Simulation summary

DFT-r2SCAN predicts that an O atom (bonded to 1 Ga and 2 Zn; 3.58 Å from the defect) at interstitial H (charge +1; as a hydroxyl; nearest metals Zn at 2.5 Å, Zn at 2.5 Å, In at 2.8 Å, Zn at 3.4 Å and In at 3.5 Å) in amorphous InGaZnO4 of low density (5.53 g/cm³) (remark: such values missed their lab check; a learned potential made the glass) has a ¹⁷O quadrupole coupling constant (C_Q) of 5.38 MHz and an asymmetry ηQ of the quadrupole coupling tensor of 0.77.